Computed values

With r²SCAN on HSE06 geometries, we obtain for Moᵢ in 4H-SiC (4H polytype, charge +3, spin 3/2, about C3v symmetry, nucleus: C with 4 Si at 1.76 to 1.89 Å, 4.02 Å from the atom with the most spin, mean of 3 alike) (remark: the ground state is unsure; in a test radical the isotropic part was over 25% off the all-electron value) an isotropic HFCC for ¹³C of 4.09 MHz and a b(¹³C) (where A∥ = a + 2b) of 1.05 MHz. Calculations on a nearest-neighbor Al_C–Mg_C pair in cubic diamond (C) (charge 0, spin 1/2, about Cs symmetry, nucleus: C with 4 C at 1.51 to 1.55 Å, 1.51 Å from the atom with the most spin, mean of 2 alike) with PBEsol on HSE06 geometries yield an isotropic HFCC for ¹³C of -5.60 MHz, a b(¹³C) (where A∥ = a + 2b) of 1.02 MHz and an atomic spin population (Voronoi partitioning) of 0.004 electrons.